Computed values

crystal  symmetry  case  theory  density of states within about 0.4 eV of the Fermi level [states/eV per atom]
hR24-B₃W  R-3m, rhombohedral  vanadium-for-tungsten substitution, x_V = 25%  LDA  0.112